Simulation summary

compound	space group	system	theory	remark	result
Nb₂Si₃C₅	R3m	-	r2SCAN	-	DOS within ~0.4 eV of E_F 0.339 states/eV per atom
CoNi3Si8	Cmmm	As substituting for Si (next to 2 Co, 2 Ni and 6 Si), 12.5% As	LDA	-	DOS within ~0.4 eV of E_F 0.283 states/eV per atom
VSnH	P-6m2	-	AM05	-	DOS within ~0.4 eV of E_F 0.838 states/eV per atom
Ta₂PdS₆	C2/m	neutral Pd on the Ta site, supercell of 27 atoms	LDA	-	DOS within ~0.4 eV of E_F 0.216 states/eV per atom
romarchite (SnO)	-	N dopant on an O site, doped with 12.5% nitrogen and biaxially strained by +1.2% in the (001) plane	PBE+D3(BJ)	-	DOS within ~0.4 eV of E_F 0.134 states/eV per atom
PtPd₂NiSi₄	P4mm	Sb dopant on a Si site (next to 4 Ni, 1 Pd, 1 Pt and 4 Si), doped with 12.5% antimony and biaxially strained by -2.4% in the (001) plane	PBEsol	-	DOS within ~0.4 eV of E_F 0.299 states/eV per atom
WCu₅	P6₃22	Nb dopant on a W site, x_Nb = 25%	r2SCAN	-	DOS within ~0.4 eV of E_F 0.601 states/eV per atom
MoGeSi	I4mm	W dopant on a Mo site, sublattice concentration 1/9	PBEsol	-	DOS within ~0.4 eV of E_F 0.197 states/eV per atom
HfTeSe	P3m1	S dopant on a Se site, sublattice concentration 1/9	LAK	-	DOS within ~0.4 eV of E_F 0.142 states/eV per atom
VW₄Ge₃Si₇	Cm	neutral vacant Si site (site 6 of 7), supercell of 30 atoms	PBEsol	-	DOS within ~0.4 eV of E_F 0.371 states/eV per atom
ZrN	P6₃/mmc	B dopant on a N site, +0.8% (0001) epitaxial strain, dopant fraction 1/18	LAK	-	DOS within ~0.4 eV of E_F 0.262 states/eV per atom
MnGa4	R-3m	Fe substituting for Mn, 1 in 6	PBE	-	DOS within ~0.4 eV of E_F 0.421 states/eV per atom; spin polarization near E_F -11.20 %; total magnetization of the cell 0.156 μ_B; largest on-site spin moment 1.385 μ_B
W₃Mo₂N₅	Cm	Ta dopant on a W site (site 3 of 3), x_Ta = 11.1%	PBEsol	-	DOS within ~0.4 eV of E_F 0.499 states/eV per atom
Si3GeSn2	Imm2	neutral Si interstitial, 30-atom cell	r2SCAN+rVV10	-	DOS within ~0.4 eV of E_F 0.140 states/eV per atom
Nb₂W₂S₅Se₃	P3m1	neutral vacant Se site (site 1 of 3), supercell of 36 atoms	PBE+D3(BJ)	doubtful	DOS within ~0.4 eV of E_F 0.335 states/eV per atom
Ti₅NbRu₆	I4/mmm	-	r2SCAN	doubtful	DOS within ~0.4 eV of E_F 0.470 states/eV per atom
PtCoO₂ delafossite	-	-	PBEsol	-	DOS within ~0.4 eV of E_F 0.262 states/eV per atom
TaMo₇N₈	P3m1	neutral vacant Mo site (site 3 of 3), supercell of 32 atoms	revPBE	-	DOS within ~0.4 eV of E_F 0.456 states/eV per atom
PdTeSe	P3m1	-	PBE	-	DOS within ~0.4 eV of E_F 0.408 states/eV per atom
CrSi₂	I4/mmm	neutral interstitial H, supercell of 27 atoms	r2SCAN	-	DOS within ~0.4 eV of E_F 0.131 states/eV per atom
orthorhombic WP₂	-	neutral vacant P site (4-fold site), supercell of 36 atoms	PBE	-	DOS within ~0.4 eV of E_F 0.316 states/eV per atom
SiSn	P3m1	Bi dopant on a Sn site (site 1 of 3), sublattice concentration 1/12	AM05	doubtful	DOS within ~0.4 eV of E_F 0.229 states/eV per atom
Hf₂ZrNbN₄	Cmmm	neutral vacant N site (next to 4 Hf, 1 Nb and 1 Zr), supercell of 32 atoms	PBEsol	-	DOS within ~0.4 eV of E_F 0.345 states/eV per atom
Fe3Pt4Ni5	P2/m	neutral Pt vacancy, 24-atom cell	PBEsol	-	DOS within ~0.4 eV of E_F 0.935 states/eV per atom; spin polarization near E_F -47.63 %; total magnetization of the cell 27.48 μ_B; largest on-site spin moment 3.069 μ_B
Si₃C₂Ge	I-4m2	-	PBEsol	-	DOS within ~0.4 eV of E_F 0.222 states/eV per atom
Ti4C3N	R-3m	neutral C-on-N antisite, 32-atom cell	r2SCAN	-	DOS within ~0.4 eV of E_F 0.175 states/eV per atom
HfVO₄	Cmmm	neutral Hf on the vanadium site, supercell of 24 atoms	PBE	-	DOS within ~0.4 eV of E_F 0.339 states/eV per atom; spin polarization near E_F 98.46 %; total magnetization of the cell 3 μ_B; largest on-site spin moment 1.000 μ_B
Ba₂SrPt₃Sb₃	R32	Cd dopant on a Sb site, sublattice concentration 1/12	PBEsol	-	DOS within ~0.4 eV of E_F 0.539 states/eV per atom
Ga₆N₃P₂As	P3m1	Mg dopant on a Ga site (site 1 of 6), x_Mg = 16.7%	r2SCAN+D3(BJ)	-	DOS within ~0.4 eV of E_F 0.141 states/eV per atom
fcc La	Fm-3m	Cd substitutional, sublattice concentration 1/27	WC	-	DOS within ~0.4 eV of E_F 1.641 states/eV per atom
OsO₃	Pm-3m	H dopant on an O site, sublattice concentration 1/24	LDA	doubtful	DOS within ~0.4 eV of E_F 0.408 states/eV per atom
Ag₅InSn₂	Pmm2	-	PBEsol	-	DOS within ~0.4 eV of E_F 0.305 states/eV per atom